Calculated properties

At the optPBE-vdW level, LaFe₂AlO₆ in P4/mmm shows a volume of 11 Å³/atom.
According to DFT-r2SCAN, InGa6As7 in R3 has a volume of 23 Å³/atom.
According to DFT (LDA), Au3Hg2In3Se8 in P-4 has a volume of 28 Å³/atom.
According to vdW-DF, LiAgSO₄ in I4̄ (remark: without LO-TO splitting) has a highest zone-center phonon frequency of 969 cm-1.
According to DFT (LDA), Na2AlH5 in P4/mmm has a theoretical band gap of 1.4 eV.
At the PET-MAD-S 1.6 (machine-learned potential) level, CdHg₅SSe₅ in P3m1 shows a volume of 29 Å³/atom.
At the SevenNet-l3i5 (machine-learned potential) level, V₆CrRu in Cmmm (at 20 GPa) shows a volume of 12 Å³/atom.
According to DFT-PBEsol, RbBeSb in P6₃/mmc has a hole mass (harmonic mean over directions) of 0.272 m_e, a shear modulus (Hill average) of 23.43 GPa, a Young's modulus (Hill average) of 56.64 GPa, an elastic constant C11 of 90.76 GPa and an elastic constant C12 of 23.56 GPa.
At the SCAN level, cubic GaN (uniaxial strain ε = -0.8% along [110]) shows a theoretical band gap of 2.2 eV. Experimentally, unstrained GaN (sphalerite, F-43m) has a band gap of 3.27 eV.
At the Stillinger-Weber (force field) level, Hg₃Zn₃Se₄Te₂ in Cm ((100) plane strained biaxially by +0.8%) shows an energy relative to the unstrained cell of 0.906 meV/atom and a mean in-plane stress, positive in tension of 0.659 GPa.
At the HSE06+D3 level, CBrN in Pmmn (ε_biax = +1.6% in the (010) plane, all other strains zero) shows a theoretical band gap of 6.5 eV.
According to PBEsol+DMFT, L12 FePd₃ (at 7.5 GPa) has a largest lasting moment of a d shell in the paramagnet of 2.968 μB and a largest instantaneous moment of a d shell of 3.081 μB.